bare Ru(0001) slab, H2O adsorbed on a full inhibitor layer of octylphosphonic acid (bound by OctPO3H2 → PC8H18O3* + ½ H2; 5.7 per nm²), 1.57 nm² of surface per supercell | r2SCAN+rVV10 (remark: includes a rearrangement of the surface) | minimum O(molecule)–Ru(surface) distance: 2.17 Å | minimum H(molecule)–O(surface) distance: 1.68 Å | percentage elongation of the most stretched O-H bond of the adsorbate: 3 % | Q_Bader(adsorbate): 0.07 e